Computed values

Formula, System, Functional, Remark, Transition-state C–H bond length for the bond being broken [Å], "ν‡ (magnitude of the imaginary frequency, fixed slab) [cm-1]", Transition-state net Bader charge of the adsorbate [e], ZPE difference between transition state and initial state [eV]
H-elimination step cyclo[C(CH3)(O)CHCCHCH]* → cyclo[C(CH3)(O)CHCCCH]* + H* on an Rh(100) slab, -, rev-vdW-DF2, -, 1.68, 774, -0.83, -0.14
reaction Ni(tmeda)Cl2* → Ni(CH3N(CH2)CH2CH2N(CH3)CH3)Cl2* + H* on Al/Ni-terminated NiAl(110) precovered with 3.0 CH3CH(CH2)CH3 per nm², "1.64 nm² cell, tmeda: tetramethylethylenediamine", rev-vdW-DF2, "the barrier may be far too high, as the path may not begin at the reactant's lowest pose; the barrier may be too low, as DFT didn't follow the whole path", 1.60, 1027, -0.92, -0.17
CH3CH2OH* → CH3CHOH* + H* on Pt(111), -, rev-vdW-DF2, -, 1.59, 780, 0.33, -0.15
HCHO* dissociation to HCO* + H* on CO/Mo(110) with 12.5 CO species/nm², cell cross-section 1.12 nm^2, rev-vdW-DF2, "the barrier may be too high, as the path starts above the reactants' lowest state", 1.57, 576, -0.76, -0.18